wurtzite-derived Zn3WN4, (110) surface plane, Zn-terminated, with N and Zn beneath / r2SCAN / γ_surf: 1.04 J/m²